YAu2Si2 (I4/mmm), (001) surface, ending in half a plane of Au over Si
functional: r²SCAN
outward displacement of the outermost Au atoms relative to the slab centre: -0.56 Å

MgCuAs (P4/nmm), Ge on As's site
functional: r²SCAN with HSE06 band edges
(0/-1) CTL above the VBM: 0.01 eV
(0/-1) CTL below the CBM: 0.22 eV

RuIrO4 (I41md), (110) surface, ending in 2 O over RuIr
functional: r²SCAN
surface formation energy: 2.04 J/m^2

TiSr6O8 (Fm-3m), (100)-oriented surface, terminated by Sr2TiO4 over O and, on the other side, terminated by O over Sr4O2
functional: r²SCAN
average surface energy: 0.53 J/m^2
occupied surface-state level above the bulk VBM: 0.50 eV
empty surface state depth below E_C: 0.59 eV
half the trace of the mean surface stress tensor (tensile positive): 1.1 N/m

Cu2AgPS4 (I-42m), As incorporated on the S sublattice (As(S)), in the growth that favours it most
functional: r²SCAN with HSE06 band edges
E_f(q = +1, E_F = E_VBM): 0.97 eV
E_f(q = 0, E_F = E_VBM): 0.96 eV
E_f(q = -1, E_F = E_VBM): 2.27 eV

Zr2MgN (R-3m), (10-14)-oriented surface, terminated by Zr over MgN
functional: r²SCAN
scalar surface stress ½ Tr f (positive if tensile): 1.4 N/m

quartz (silica) (P3221), H–vacancy defect pair (H(i)–V(O))
functional: HSE
remark: v_O–H_i(+3) is lower with its parts further apart; v_O–H_i(+3) may not be converged; shallow levels aren't counted
maximum stable defect charge q: 3 e

hexagonal Sb2Te (P-3m1)
functional: r²SCAN+rVV10
average volume per atom: 31.8 Å3/atom

zinc-blende silicon carbide, H–N defect pair (H(i)–N(C))
functional: r²SCAN
metastable (+2/+1) CTL above the VBM: 1.43 eV
metastable (+1/0) CTL above the VBM: 0.09 eV

double perovskite DyBa2SbO6, Si incorporated on the Sb sublattice (Si(Sb)), in the growth that favours it most
functional: r²SCAN with HSE06 band edges
remark: further charges may be stable
defect formation energy with E_F halfway between the VBM and CBM: 1.64 eV

2H-tungsten disulfide, Mo–Cl defect pair (Mo(W)–Cl(S))
functional: r²SCAN
(+1/0) CTL above the VBM: 0.67 eV

TaInCl6 (R-3m)
functional: r²SCAN+rVV10
E_f: -1.50 eV/atom

C7H14Ag2N4S2 (P-1), (001)-oriented surface, terminated by N over AgC
functional: r²SCAN+rVV10
calculated surface band gap: 3.23 eV

KNbPdTe3 (P21/m), (100) surface, ending in K over Te
functional: r²SCAN+rVV10
workfunction: 2.29 eV

BaS2 (C2/c), N on S's site
functional: r²SCAN+rVV10 with HSE06 band edges
number of unpaired electrons in the +1 charge state: 2
number of unpaired electrons in the 0 charge state: 1
number of unpaired electrons in the -1 charge state: 0.00

As0.533Bi1.467Te3 (R-3m), random alloy
functional: r²SCAN+rVV10
average volume per atom: 33.6 Å3/atom

ordered BeGe0.5Si0.5As2 (I-4), (001)-oriented surface, terminated by a half-occupied layer of As over BeGe, from the bulk band edges
functional: HSE
VBM depth below vacuum: 5.58 eV

Y3Ni7B2 (P63/mmc), neutral B vacancy, site 2b at 0 0 0.25, B-rich
functional: r²SCAN
unrelaxed formation energy E_f: 1.33 eV
ΔM_net: 0.0 μ_B

ZrSnGe2O7 (C2), (100) surface, ending in O over half a plane of O, Ge, half a plane of O and ZrSnO
functional: r²SCAN
outward displacement of the outermost O atoms relative to the slab centre: -1.43 Å

Ca3CuIrO6 (C2/c), (110) surface, ending in O over Ca, from the bulk band edges
functional: r²SCAN
electron affinity (EA): 3.66 eV

SnO(SO4) (C2/c), (010) surface, ending in 2 O over S, 2 O, O and 2 Sn
functional: r²SCAN
outward displacement of the outermost O atoms relative to the slab centre: -0.13 Å

Ta2O3(TeO3)2 (P21/c), Ti on Ta's site, site 4e at 0.37 0.0 0.6, in the growth that favours it most
functional: r²SCAN with HSE06 band edges
remark: further charges may be stable
defect formation energy with E_F halfway between the VBM and CBM: 0.53 eV

ordered Mg0.2Hg0.4Cd0.4Se (I-4m2), Se vacancy (V(Se)), site 2c at 0 0.5 0.25, in the growth that favours it most
functional: r²SCAN+rVV10 with HSE06 band edges
E_f(q = +2, E_F = E_VBM): -0.22 eV
E_f(q = 0, E_F = E_VBM): 0.91 eV
E_f(q = -1, E_F = E_VBM): 2.42 eV
E_f(q = -2, E_F = E_VBM): 3.57 eV

yttrium scandate (Ibca), Sc self-interstitial (Sc(i))
functional: r²SCAN with HSE06 band edges
number of unpaired electrons in the +3 charge state: 0.00
number of unpaired electrons in the +2 charge state: 1
number of unpaired electrons in the 0 charge state: 1
number of unpaired electrons in the -1 charge state: 2
number of unpaired electrons in the -3 charge state: 2

bixbyite In2O3 (Ia-3), interstitial Li, in the growth that favours it most
functional: r²SCAN with HSE06 band edges
E_f(q = +1, E_F = E_VBM): -2.06 eV
E_f(q = 0, E_F = E_VBM): 0.51 eV

Ca3IrC3N3 (P63/m), (0001)-oriented surface, terminated by Ca3IrC3N3 over Ca3IrC3N3
functional: r²SCAN
outward displacement of the outermost Ca atoms relative to the slab centre: -0.13 Å
outward displacement of the outermost Ir atoms relative to the slab centre: -0.08 Å
outward displacement of the outermost C atoms relative to the slab centre: 0.10 Å
outward displacement of the outermost N atoms relative to the slab centre: 0.04 Å

C9H6CoN6O2 (C2/m), (100)-oriented surface, terminated by N over N
functional: r²SCAN+rVV10
surface formation energy: 0.18 J/m^2

TlSbP2S6 (P21), Sb vacancy (V(Sb))
functional: r²SCAN+rVV10 with HSE06 band edges
number of unpaired electrons in the -1 charge state: 0.00
number of unpaired electrons in the -3 charge state: 0.00
number of unpaired electrons in the -4 charge state: 1

Al2MoO6 (P42/mnm), Nb on Mo's site
functional: HSE
remark: further charges may be stable
(0/-1) CTL above the VBM: 0.30 eV
(0/-1) CTL below the CBM: 1.90 eV

WO9S2 (P21/c), (100)-oriented surface, terminated by O over O, from the bulk band edges
functional: r²SCAN+rVV10
VBM depth below vacuum: 9.43 eV

rhombohedral antimony telluride (R-3m), I incorporated on the Te sublattice (I(Te)), site 6c at 0 0 0.21
functional: r²SCAN+rVV10 with HSE06 band edges
(+1/0) CTL above the VBM: 0.43 eV
(+1/0) CTL below the CBM: 0.00 eV

potassium metavanadate (Pbcm), (100)-oriented surface, terminated by O over O, V and O, from the bulk band edges
functional: r²SCAN
VBM depth below vacuum: 8.88 eV